Compound  Functional  Remark  Distance to the nearest Pt atom (at the easiest hop's saddle) [Å]  Height above the clean surface's outermost atom (at the easiest hop's saddle) [Å]  Bader charge (at the easiest hop's saddle) [e]  Magnitude of its Hirshfeld spin moment (at the easiest hop's saddle) [μB]
a single Al adatom on Pt(111) under 1.5% of biaxial compression  r2SCAN+rVV10  the program warned about an electronic state  2.34  1.84  1.43  0.00